At the r2SCAN level, Ag2F6Hf [P-62m] shows an energy above hull of 15 meV/atom, a cohesive energy of 4.73 eV/atom, a density of 7.57 g/cm³ and a formation energy with spin-orbit coupling of -2.793 eV/atom.
At the HSE06 level, N on O's site next to interstitial H in rutile SnO2 [P42/mnm] shows a net spin moment (charge +2) of 0 μB, a net spin moment (charge +1) of 1 μB and a net spin moment (charge 0) of 0 μB.
At the HSE06 level, a nearest-neighbor La_Hf–Ta_Hf pair in hafnium oxide (HfO2) [Pca21] (remark: the host may rearrange around La_Hf–Ta_Hf(+2); shallow levels aren't counted) shows a highest stable charge of 2 e.
At the r2SCAN level, the B2Co3Y (10-10) surface [P6/mmm] (terminated by B over 2 Co and, on the other side, terminated by YCo over B) shows a mean surface energy of 2.61 J/m² and a mean tensile surface stress averaged over directions of 0.7 N/m.